Relaxed structures from a DFT study of F on O's site next to Mg on Hf's site in HfO2 (Pca21)

They can include metastable forms and reference structures, such as a clean host or a free molecule. Learned potentials proposed many of the starting structures, and made any amorphous part.

A periodic cell (FHf47MgO95, charge -1), relaxed in HSE06:
144
Lattice="-5.245 -10.0681 5.0615 -5.245 5.0341 -10.1229 5.245 -5.0341 -10.1229" pbc="T T T"
Hf -0.143 -1.138 -17.774
O -1.474 -4.917 -16.519
O -1.425 0.097 -16.445
F -0.685 -2.23 -15.885
Hf -2.427 -6.173 -15.184
Hf -2.524 -1.152 -15.137
Mg 0.271 -3.9 -15.037
O -3.852 -5.227 -13.923
O -1.239 -4.847 -13.929
O -3.849 -0.178 -13.914
O -1.224 0.184 -13.926
O -4.542 -7.9 -13.371
O -1.913 -7.213 -13.367
O -4.522 -2.851 -13.39
O -1.922 -2.157 -13.378
O 0.724 -2.85 -13.257
Hf -0.169 -6.168 -12.683
Hf -2.763 -3.877 -12.68
Hf -2.787 -8.88 -12.642
Hf -5.41 -6.207 -12.65
Hf 2.424 -3.858 -12.648
Hf -0.166 -1.197 -12.635
Hf -2.791 1.184 -12.642
O -4.071 -10.255 -11.388
O -1.431 -9.894 -11.384
O -4.019 -5.225 -11.389
O 1.211 -5.23 -11.355
O -1.397 -4.835 -11.385
O 3.836 -4.845 -11.381
O -4.034 -0.189 -11.396
O -1.417 0.196 -11.379
O -5.959 -7.229 -10.853
O -5.95 -2.178 -10.857
O -3.33 2.178 -10.854
O -3.33 -7.899 -10.833
O -0.71 -7.205 -10.842
O -3.318 -2.861 -10.844
O 1.937 -2.879 -10.784
O -0.702 -2.157 -10.808
Hf -2.472 -11.282 -10.117
Hf -5.078 -8.899 -10.108
Hf 0.158 -8.889 -10.119
Hf -2.441 -6.206 -10.122
Hf 2.787 -6.207 -10.112
Hf 0.176 -3.853 -10.108
Hf -5.056 -3.847 -10.111
Hf -2.459 -1.167 -10.107
Hf -5.077 1.171 -10.128
O -3.841 -10.258 -8.858
O -3.831 -5.221 -8.853
O -6.448 -4.855 -8.86
O -1.211 -4.847 -8.855
O 4.041 -4.83 -8.859
O -3.851 -0.166 -8.868
O -6.463 0.198 -8.882
O -1.214 0.18 -8.853
O -1.214 -9.869 -8.848
O 1.417 -5.219 -8.832
O -1.91 -12.241 -8.308
O -4.544 -7.899 -8.31
O 0.701 -7.89 -8.315
O -7.158 -7.206 -8.31
O -1.924 -7.203 -8.305
O 3.342 -7.193 -8.277
O -4.538 -2.854 -8.303
O 0.704 -2.868 -8.28
O -7.153 -2.184 -8.336
O -1.922 -2.169 -8.299
O -4.549 2.192 -8.333
Hf -0.175 -11.236 -7.593
Hf -2.795 -8.9 -7.589
Hf 2.461 -8.909 -7.594
Hf -5.412 -6.205 -7.586
Hf -0.174 -6.209 -7.588
Hf 2.45 -3.856 -7.569
Hf -8.03 -3.846 -7.583
Hf -2.803 -3.849 -7.576
Hf -0.18 -1.165 -7.583
Hf -5.407 -1.132 -7.549
Hf -2.841 1.179 -7.529
O -4.032 -10.259 -6.318
O 1.183 -10.23 -6.328
O -1.421 -9.878 -6.321
O -9.277 -5.219 -6.323
O -4.037 -5.229 -6.322
O 1.188 -5.213 -6.307
O -6.655 -4.855 -6.326
O -1.417 -4.849 -6.326
O -3.971 -0.254 -6.338
O -1.383 0.21 -6.319
O -0.705 -12.227 -5.775
O -3.332 -7.898 -5.778
O 1.949 -7.887 -5.776
O -5.951 -7.21 -5.779
O -0.702 -7.205 -5.781
O -8.573 -2.85 -5.786
O 1.927 -2.877 -5.757
O -5.947 -2.19 -5.775
O -0.711 -2.16 -5.78
O -3.346 2.199 -5.801
O -3.312 -2.893 -5.746
Hf 0.178 -13.908 -5.077
Hf 0.166 -8.893 -5.058
Hf -7.691 -6.217 -5.052
Hf -2.459 -6.209 -5.058
Hf 0.142 -3.835 -5.053
Hf -2.486 -1.145 -5.06
Hf -2.455 -11.243 -5.05
Hf -5.084 -8.901 -5.049
Hf -5.074 -3.857 -5.045
O -3.837 -10.257 -3.788
O -1.213 -9.879 -3.793
O -9.088 -5.222 -3.795
O -3.839 -5.235 -3.789
O -6.465 -4.85 -3.792
O -1.217 -4.854 -3.798
O -1.214 0.186 -3.794
O -3.82 -0.223 -3.747
O -1.915 -7.215 -3.254
O -1.919 -12.236 -3.232
O -4.539 -7.902 -3.242
O -7.162 -7.213 -3.25
O -4.55 -2.871 -3.234
O 0.703 -2.859 -3.244
O -1.909 -2.184 -3.237
Hf -2.793 -8.896 -2.521
Hf -5.427 -6.216 -2.518
Hf -0.179 -6.217 -2.525
Hf -2.804 -3.853 -2.525
Hf -0.182 -1.169 -2.521
O -4.018 -10.267 -1.259
O -1.398 -9.884 -1.263
O -4.042 -5.218 -1.261
O -1.412 -4.851 -1.275
O -3.326 -7.9 -0.721
O -5.938 -7.202 -0.704
O -3.32 -2.869 -0.701
O -0.707 -2.162 -0.704
Hf -2.448 -11.238 0.008
Hf -5.074 -8.899 0.01
Hf -2.45 -6.211 0.008
O -3.829 -10.253 1.27
O -3.84 -5.231 1.266
O -4.54 -7.898 1.82

A periodic cell (FHf47MgO95, charge -3), relaxed in HSE06:
144
Lattice="-5.245 -10.0681 5.0615 -5.245 5.0341 -10.1229 5.245 -5.0341 -10.1229" pbc="T T T"
Hf -0.141 -1.148 -17.695
O -1.352 -4.821 -16.465
O -1.42 0.185 -16.438
O -3.288 -2.874 -15.874
O -0.679 -2.156 -15.892
Hf -2.485 -6.162 -15.25
Hf 0.181 -3.858 -15.2
Hf -2.475 -1.213 -15.187
Hf -5.026 -8.871 -15.13
O -3.814 -5.249 -13.91
O -1.218 -4.826 -13.943
O -3.848 -0.194 -13.927
O -1.236 0.19 -13.895
O -1.907 -7.216 -13.574
O 0.71 -2.867 -13.378
O -1.914 -2.175 -13.355
O -4.509 -7.881 -13.315
O -4.514 -2.846 -13.254
Hf -0.202 -6.213 -12.736
Hf -5.398 -6.15 -12.69
Hf -2.8 1.169 -12.65
Hf -2.828 -3.879 -12.648
Hf 2.461 -3.857 -12.647
Hf -0.191 -1.19 -12.639
Hf -2.69 -8.76 -12.517
O -4.064 -10.225 -11.352
O -1.484 -10.036 -11.407
O 1.226 -5.265 -11.435
O -4.058 -5.182 -11.42
O -1.356 -4.909 -11.389
O 3.848 -4.841 -11.382
O -4.036 -0.182 -11.386
O -1.429 0.179 -11.37
O -0.994 -7.558 -11.335
O 1.912 -2.876 -10.854
O -5.966 -7.196 -10.839
O -3.299 -2.882 -10.79
O -5.947 -2.153 -10.807
O -0.705 -2.199 -10.824
O -3.327 2.188 -10.84
O -3.352 -7.896 -10.707
Hf -2.475 -11.255 -10.101
Hf -5.102 -8.88 -10.096
Hf 2.815 -6.187 -10.115
Hf -5.058 -3.883 -10.133
Hf 0.177 -3.933 -10.135
Hf -2.439 -1.197 -10.101
Hf -5.074 1.178 -10.117
Hf 0.145 -8.694 -10.022
Hf -2.23 -6.28 -10.015
O -1.252 -9.826 -8.88
O -3.85 -5.255 -8.866
O 1.462 -5.16 -8.864
O -6.467 -4.837 -8.86
O -3.836 -0.174 -8.871
O -6.457 0.191 -8.869
O -3.868 -10.29 -8.832
O 4.066 -4.844 -8.847
O -1.303 -4.654 -8.804
O -1.206 0.188 -8.848
O -1.904 -12.251 -8.316
O -7.174 -7.203 -8.312
O 3.328 -7.193 -8.309
O -4.541 -2.868 -8.316
O 0.706 -2.86 -8.299
O -7.179 -2.153 -8.311
O -4.531 2.183 -8.314
O -4.592 -7.936 -8.245
O 0.704 -7.95 -8.171
O -1.954 -2.112 -8.249
O -1.986 -7.177 -8.115
Hf -0.177 -6.181 -7.758
Hf -0.165 -11.182 -7.571
Hf -2.822 -8.939 -7.556
Hf -5.415 -6.208 -7.603
Hf -2.819 -3.869 -7.591
Hf -8.047 -3.842 -7.584
Hf 2.468 -3.838 -7.564
Hf -5.413 -1.17 -7.619
Hf -0.165 -1.19 -7.585
Hf -2.779 1.163 -7.594
Hf 2.432 -8.887 -7.53
O 1.268 -10.316 -6.363
O -1.489 -9.978 -6.392
O 1.205 -5.234 -6.351
O -4.078 -10.246 -6.303
O -9.278 -5.225 -6.302
O -4.048 -5.223 -6.32
O -1.411 -4.929 -6.314
O -6.662 -4.846 -6.325
O -4.013 -0.202 -6.346
O -1.401 0.178 -6.316
O -0.684 -12.256 -5.758
O -5.942 -7.198 -5.778
O -8.562 -2.873 -5.794
O -3.311 -2.879 -5.771
O 1.911 -2.865 -5.763
O -5.94 -2.169 -5.849
O -0.698 -2.196 -5.771
O -3.329 2.168 -5.806
O -3.297 -7.918 -5.713
F -0.679 -7.276 -5.701
Hf -2.432 -11.235 -5.054
Hf 0.167 -3.903 -5.073
Hf -5.097 -3.838 -5.069
Hf -2.443 -1.19 -5.059
Hf -5.087 -8.88 -5.04
Hf -7.692 -6.187 -5.024
Hf -2.497 -6.193 -5.029
Mg 0.281 -8.919 -4.921
O -3.849 -10.27 -3.789
O -1.239 -9.873 -3.811
O -3.825 -5.218 -3.803
O -6.403 -4.851 -3.781
O -1.222 -4.848 -3.796
O -3.823 -0.17 -3.831
O -1.2 0.176 -3.793
O -9.022 -5.19 -3.748
O -7.144 -7.237 -3.269
O -4.491 -2.827 -3.329
O -1.902 -12.248 -3.248
O -4.533 -7.898 -3.238
O -1.925 -7.185 -3.239
O 0.698 -2.873 -3.244
O -1.911 -2.165 -3.231
Hf -2.769 -8.91 -2.564
Hf -5.417 -6.205 -2.483
Hf -0.17 -6.237 -2.505
Hf -2.811 -3.858 -2.522
Hf -0.16 -1.174 -2.519
O -4.019 -10.262 -1.258
O -1.414 -9.869 -1.264
O -4.051 -5.169 -1.277
O -1.426 -4.822 -1.257
O -3.322 -7.884 -0.725
O -5.954 -7.249 -0.709
O -3.369 -2.81 -0.712
O -0.711 -2.173 -0.716
Hf -2.445 -11.239 -0.001
Hf -5.058 -8.89 0.014
Hf -2.485 -6.178 0.003
O -3.859 -5.192 1.242
O -3.832 -10.261 1.283
O -4.54 -7.885 1.813

A periodic cell (FHf47MgO95, charge -1), relaxed in DD-r2SCAN (21.2% exact exchange):
144
Lattice="-5.2256 -10.0338 5.043 -5.2256 5.0169 -10.086 5.2256 -5.0169 -10.086" pbc="T T T"
Hf -0.142 -1.135 -17.709
O -1.455 -4.888 -16.456
O -1.41 0.103 -16.386
O -3.277 -2.851 -15.831
F -0.678 -2.214 -15.817
Hf -2.417 -6.149 -15.132
Hf -2.512 -1.148 -15.085
Mg 0.262 -3.889 -14.99
O -3.844 -5.215 -13.875
O -1.24 -4.824 -13.88
O -3.841 -0.184 -13.867
O -1.226 0.188 -13.877
O -4.531 -7.881 -13.311
O -1.911 -7.181 -13.309
O -4.511 -2.85 -13.331
O -1.92 -2.142 -13.319
O 0.712 -2.849 -13.201
Hf -2.774 -8.852 -12.598
Hf -5.388 -6.184 -12.606
Hf -0.167 -6.145 -12.64
Hf -2.752 -3.866 -12.635
Hf 2.415 -3.848 -12.606
Hf -0.164 -1.192 -12.591
Hf -2.779 1.177 -12.599
O -3.996 -5.213 -11.35
O -4.01 -0.194 -11.358
O -4.047 -10.228 -11.348
O -1.417 -9.855 -11.344
O 1.215 -5.219 -11.319
O -1.384 -4.814 -11.345
O 3.83 -4.822 -11.342
O -1.404 0.201 -11.341
O -3.311 -7.88 -10.783
O -5.929 -7.197 -10.803
O -0.701 -7.174 -10.792
O -3.299 -2.859 -10.794
O -5.921 -2.163 -10.807
O -0.692 -2.142 -10.758
O -3.311 2.163 -10.805
O 1.936 -2.877 -10.737
Hf -2.465 -11.244 -10.082
Hf -5.059 -8.871 -10.073
Hf 0.158 -8.861 -10.083
Hf -2.432 -6.183 -10.087
Hf 2.776 -6.184 -10.078
Hf -5.038 -3.837 -10.077
Hf 0.175 -3.842 -10.074
Hf -2.45 -1.161 -10.072
Hf -5.058 1.165 -10.094
O -6.446 0.203 -8.851
O -3.834 -10.23 -8.827
O -1.217 -9.831 -8.819
O -3.824 -5.21 -8.824
O 1.405 -5.207 -8.804
O -6.432 -4.833 -8.83
O -1.213 -4.825 -8.825
O 4.019 -4.809 -8.829
O -3.844 -0.172 -8.839
O -1.218 0.187 -8.822
O -1.909 -12.193 -8.267
O -4.533 -7.88 -8.27
O 0.693 -7.871 -8.273
O -7.137 -7.175 -8.27
O -1.922 -7.172 -8.264
O -4.527 -2.852 -8.263
O -7.132 -2.169 -8.295
O -1.92 -2.155 -8.258
O -4.538 2.177 -8.293
O 3.324 -7.161 -8.235
O 0.696 -2.865 -8.24
Hf -0.173 -11.196 -7.567
Hf -2.783 -8.872 -7.564
Hf 2.454 -8.881 -7.568
Hf -5.39 -6.183 -7.56
Hf -0.172 -6.187 -7.562
Hf -7.999 -3.835 -7.557
Hf -2.79 -3.839 -7.551
Hf -0.178 -1.159 -7.557
Hf 2.443 -3.846 -7.544
Hf -5.386 -1.126 -7.525
Hf -2.829 1.172 -7.504
O -4.008 -10.23 -6.297
O 1.189 -10.203 -6.307
O -1.407 -9.839 -6.301
O -9.233 -5.207 -6.302
O -4.013 -5.217 -6.302
O 1.194 -5.202 -6.287
O -6.622 -4.833 -6.305
O -1.403 -4.827 -6.305
O -3.947 -0.261 -6.319
O -1.37 0.214 -6.298
O -8.534 -2.848 -5.754
O -3.332 2.182 -5.768
O -0.695 -12.178 -5.743
O -3.312 -7.879 -5.747
O -5.922 -7.179 -5.748
O -0.693 -7.174 -5.749
O -3.292 -2.891 -5.715
O 1.927 -2.875 -5.726
O -5.919 -2.176 -5.745
O -0.7 -2.145 -5.748
Hf 0.178 -13.863 -5.059
Hf -2.446 -11.204 -5.034
Hf -5.065 -8.873 -5.032
Hf 0.166 -8.866 -5.042
Hf -7.662 -6.194 -5.036
Hf -2.45 -6.186 -5.042
Hf -5.055 -3.846 -5.029
Hf 0.143 -3.825 -5.037
Hf -2.476 -1.14 -5.043
O -3.83 -10.229 -3.777
O -1.216 -9.839 -3.782
O -9.06 -5.209 -3.784
O -3.832 -5.223 -3.778
O -6.448 -4.828 -3.78
O -1.219 -4.832 -3.787
O -1.216 0.191 -3.783
O -3.814 -0.226 -3.741
O -1.918 -12.187 -3.21
O -4.528 -7.883 -3.22
O -7.142 -7.181 -3.227
O -1.914 -7.183 -3.232
O -4.538 -2.869 -3.212
O 0.695 -2.858 -3.222
O -1.907 -2.169 -3.214
Hf -2.781 -8.869 -2.514
Hf -5.406 -6.193 -2.511
Hf -0.177 -6.194 -2.519
Hf -2.793 -3.843 -2.518
Hf -0.179 -1.163 -2.514
O -3.995 -10.238 -1.257
O -1.384 -9.845 -1.26
O -4.018 -5.207 -1.259
O -1.398 -4.828 -1.273
O -3.307 -7.881 -0.708
O -5.911 -7.171 -0.691
O -3.301 -2.867 -0.688
O -0.697 -2.147 -0.69
Hf -2.439 -11.198 0.006
Hf -5.056 -8.871 0.008
Hf -2.441 -6.187 0.005
O -3.822 -10.224 1.263
O -3.833 -5.219 1.259
O -4.529 -7.879 1.824

A periodic cell (FHf47MgO95, charge -3), relaxed in DD-r2SCAN (21.2% exact exchange):
144
Lattice="-5.2256 -10.0338 5.043 -5.2256 5.0169 -10.086 5.2256 -5.0169 -10.086" pbc="T T T"
Hf -0.137 -1.138 -17.627
O -1.337 -4.795 -16.404
O -1.404 0.192 -16.376
O -3.272 -2.872 -15.8
O -0.668 -2.138 -15.818
Hf -2.472 -6.136 -15.193
Hf -5.004 -8.84 -15.072
Hf 0.183 -3.842 -15.142
Hf -2.466 -1.206 -15.128
O -3.805 -5.232 -13.861
O -1.218 -4.799 -13.891
O -3.84 -0.198 -13.872
O -1.238 0.196 -13.843
O -1.903 -7.181 -13.519
O 0.704 -2.861 -13.312
O -1.911 -2.157 -13.289
O -4.491 -7.859 -13.248
O -4.503 -2.844 -13.192
Hf -0.197 -6.185 -12.691
Hf -5.373 -6.126 -12.64
Hf -2.813 -3.868 -12.601
Hf 2.456 -3.842 -12.597
Hf -0.187 -1.179 -12.59
Hf -2.786 1.166 -12.601
Hf -2.669 -8.727 -12.467
O -1.461 -9.988 -11.351
O -4.027 -5.173 -11.374
O 1.229 -5.248 -11.387
O -4.034 -10.192 -11.308
O -0.986 -7.524 -11.297
O -1.34 -4.885 -11.344
O 3.845 -4.815 -11.336
O -4.009 -0.185 -11.34
O -1.413 0.188 -11.326
O -5.932 -7.162 -10.782
O 1.915 -2.868 -10.799
O -0.693 -2.178 -10.768
O -5.916 -2.136 -10.752
O -3.306 2.177 -10.785
O -3.277 -2.876 -10.739
O -3.329 -7.878 -10.644
Hf -2.463 -11.209 -10.06
Hf -5.081 -8.851 -10.055
Hf 2.807 -6.16 -10.075
Hf -5.035 -3.87 -10.094
Hf 0.18 -3.908 -10.095
Hf -2.431 -1.186 -10.062
Hf -5.054 1.175 -10.077
Hf 0.137 -8.661 -9.982
Hf -2.219 -6.258 -9.972
O -3.86 -10.257 -8.796
O -1.257 -9.779 -8.839
O -3.838 -5.239 -8.832
O 1.452 -5.145 -8.831
O -6.447 -4.812 -8.824
O 4.047 -4.818 -8.811
O -1.295 -4.637 -8.775
O -3.826 -0.175 -8.835
O -6.44 0.2 -8.834
O -1.207 0.196 -8.813
O -1.901 -12.197 -8.269
O -7.151 -7.168 -8.265
O 3.311 -7.158 -8.263
O -4.526 -2.862 -8.272
O 0.701 -2.854 -8.254
O -7.156 -2.135 -8.265
O -4.518 2.171 -8.268
O -4.581 -7.915 -8.195
O -1.948 -2.098 -8.207
O 0.693 -7.932 -8.122
O -1.996 -7.131 -8.051
Hf -0.176 -6.165 -7.722
Hf -5.391 -6.182 -7.571
Hf -2.803 -3.855 -7.561
Hf -8.014 -3.828 -7.553
Hf -5.39 -1.161 -7.589
Hf -0.161 -1.179 -7.553
Hf -2.766 1.162 -7.562
Hf -0.161 -11.138 -7.541
Hf -2.809 -8.905 -7.521
Hf 2.425 -8.857 -7.501
Hf 2.463 -3.827 -7.535
O -1.466 -9.927 -6.358
O 1.273 -10.283 -6.34
O -4.051 -10.215 -6.276
O -9.233 -5.209 -6.276
O -4.022 -5.208 -6.295
O 1.211 -5.221 -6.324
O -1.394 -4.901 -6.289
O -6.627 -4.821 -6.298
O -3.987 -0.204 -6.32
O -1.386 0.187 -6.29
O -8.522 -2.867 -5.761
O -5.908 -2.151 -5.814
O -3.307 2.158 -5.769
O -0.673 -12.203 -5.722
O -3.277 -7.897 -5.67
O -5.911 -7.163 -5.738
F -0.668 -7.237 -5.664
O -3.289 -2.874 -5.738
O 1.913 -2.861 -5.727
O -0.686 -2.177 -5.735
Hf 0.169 -3.889 -5.052
Hf -2.417 -11.188 -5.031
Hf -5.066 -8.85 -5.017
Hf -7.662 -6.161 -5.001
Hf -2.484 -6.167 -5.012
Hf -5.075 -3.824 -5.048
Hf -2.432 -1.181 -5.038
Mg 0.273 -8.89 -4.906
O -3.839 -10.238 -3.772
O -1.237 -9.831 -3.792
O -3.817 -5.203 -3.788
O -6.386 -4.822 -3.758
O -1.223 -4.823 -3.781
O -3.813 -0.17 -3.814
O -1.2 0.185 -3.776
O -8.994 -5.175 -3.732
O -4.473 -2.818 -3.308
O -1.897 -12.197 -3.221
O -4.522 -7.877 -3.207
O -7.121 -7.2 -3.24
O -1.922 -7.149 -3.213
O 0.692 -2.867 -3.218
O -1.906 -2.147 -3.204
Hf -2.755 -8.877 -2.55
Hf -5.392 -6.179 -2.47
Hf -0.166 -6.212 -2.493
Hf -2.798 -3.844 -2.51
Hf -0.156 -1.165 -2.507
O -3.993 -10.23 -1.251
O -1.397 -9.828 -1.256
O -4.02 -5.156 -1.273
O -1.408 -4.796 -1.251
O -3.301 -7.862 -0.706
O -5.923 -7.213 -0.689
O -3.352 -2.803 -0.694
O -0.7 -2.155 -0.698
Hf -2.433 -11.196 0.003
Hf -5.037 -8.859 0.017
Hf -2.474 -6.151 0.005
O -3.853 -5.177 1.238
O -3.822 -10.229 1.28
O -4.527 -7.862 1.822

A periodic cell (FHf47MgO95, charge -1), relaxed in r2SCAN:
144
Lattice="-5.2462 -10.0603 5.0588 -5.2462 5.0301 -10.1176 5.2462 -5.0301 -10.1176" pbc="T T T"
Hf -0.143 -1.136 -17.767
O -1.463 -4.899 -16.504
O -1.42 0.104 -16.437
O -3.288 -2.858 -15.879
F -0.679 -2.223 -15.867
Hf -2.427 -6.166 -15.181
Hf -2.522 -1.15 -15.134
Mg 0.263 -3.899 -15.041
O -3.855 -5.231 -13.916
O -1.241 -4.835 -13.923
O -3.852 -0.186 -13.908
O -1.226 0.19 -13.919
O -4.55 -7.901 -13.353
O -4.531 -2.857 -13.371
O -1.928 -2.151 -13.362
O -1.92 -7.201 -13.349
O 0.715 -2.855 -13.242
Hf -0.168 -6.162 -12.681
Hf -2.763 -3.877 -12.677
Hf -2.786 -8.875 -12.639
Hf -5.41 -6.201 -12.647
Hf 2.425 -3.858 -12.647
Hf -0.165 -1.194 -12.632
Hf -2.79 1.181 -12.64
O -4.068 -10.257 -11.381
O -1.427 -9.88 -11.378
O -4.017 -5.228 -11.383
O 1.215 -5.234 -11.353
O -1.394 -4.825 -11.379
O 3.84 -4.833 -11.376
O -4.031 -0.197 -11.392
O -1.414 0.203 -11.374
O -3.323 -7.901 -10.817
O -5.951 -7.217 -10.837
O -0.702 -7.194 -10.825
O -3.31 -2.865 -10.827
O 1.945 -2.883 -10.77
O -5.942 -2.169 -10.84
O -0.694 -2.149 -10.791
O -3.322 2.169 -10.838
Hf -2.474 -11.274 -10.116
Hf -5.079 -8.895 -10.107
Hf 0.159 -8.884 -10.117
Hf -2.441 -6.2 -10.121
Hf 2.788 -6.2 -10.111
Hf 0.177 -3.852 -10.108
Hf -5.057 -3.846 -10.11
Hf -2.459 -1.164 -10.106
Hf -5.078 1.168 -10.128
O -3.844 -10.259 -8.853
O -6.453 -4.844 -8.856
O -1.214 -4.836 -8.851
O 4.039 -4.819 -8.855
O -3.854 -0.174 -8.865
O -6.466 0.205 -8.876
O -1.217 -9.855 -8.844
O -3.835 -5.225 -8.849
O 1.415 -5.223 -8.829
O -1.218 0.189 -8.848
O -1.918 -12.226 -8.293
O -4.552 -7.901 -8.296
O 0.695 -7.891 -8.298
O -7.167 -7.194 -8.295
O -1.932 -7.191 -8.29
O 3.335 -7.181 -8.262
O -4.547 -2.859 -8.288
O 0.697 -2.872 -8.266
O -7.162 -2.175 -8.321
O -1.929 -2.161 -8.284
O -4.558 2.183 -8.317
Hf -0.174 -11.226 -7.594
Hf -2.794 -8.895 -7.59
Hf 2.465 -8.903 -7.593
Hf -5.412 -6.199 -7.586
Hf -0.173 -6.203 -7.588
Hf 2.452 -3.856 -7.57
Hf -8.031 -3.845 -7.584
Hf -2.802 -3.848 -7.577
Hf -0.179 -1.163 -7.584
Hf -5.406 -1.129 -7.551
Hf -2.84 1.176 -7.531
O -4.028 -10.258 -6.315
O 1.19 -10.231 -6.324
O -1.417 -9.863 -6.319
O -9.274 -5.223 -6.32
O -4.033 -5.232 -6.319
O 1.193 -5.217 -6.305
O -6.652 -4.844 -6.323
O -1.413 -4.838 -6.323
O -3.969 -0.262 -6.336
O -1.379 0.216 -6.317
O -0.696 -12.211 -5.762
O -3.324 -7.898 -5.764
O -5.943 -7.198 -5.765
O -0.694 -7.193 -5.767
O -8.566 -2.855 -5.772
O -5.941 -2.181 -5.762
O -0.702 -2.152 -5.766
O -3.343 2.187 -5.787
O -3.304 -2.897 -5.733
O 1.936 -2.882 -5.744
Hf 0.179 -13.899 -5.078
Hf -2.455 -11.233 -5.052
Hf 0.167 -8.889 -5.06
Hf -7.692 -6.21 -5.054
Hf -2.459 -6.202 -5.06
Hf 0.143 -3.835 -5.055
Hf -2.485 -1.142 -5.062
Hf -5.084 -8.896 -5.05
Hf -5.074 -3.856 -5.047
O -3.84 -10.257 -3.787
O -1.216 -9.864 -3.792
O -9.091 -5.224 -3.794
O -3.842 -5.239 -3.787
O -6.468 -4.838 -3.79
O -1.219 -4.843 -3.796
O -3.826 -0.227 -3.751
O -1.218 0.193 -3.793
O -1.927 -12.22 -3.22
O -4.548 -7.903 -3.23
O -7.171 -7.201 -3.238
O -1.923 -7.203 -3.242
O -4.557 -2.875 -3.222
O 0.696 -2.864 -3.231
O -1.917 -2.176 -3.223
Hf -2.793 -8.892 -2.524
Hf -5.427 -6.209 -2.521
Hf -0.178 -6.21 -2.528
Hf -2.804 -3.852 -2.528
Hf -0.181 -1.166 -2.525
O -4.015 -10.267 -1.259
O -1.394 -9.869 -1.262
O -4.039 -5.222 -1.26
O -1.408 -4.839 -1.274
O -3.318 -7.901 -0.71
O -5.932 -7.191 -0.693
O -3.313 -2.873 -0.69
O -0.699 -2.154 -0.693
Hf -2.448 -11.227 0.003
Hf -5.075 -8.894 0.005
Hf -2.45 -6.204 0.004
O -3.833 -10.253 1.269
O -3.843 -5.234 1.265
O -4.549 -7.899 1.83
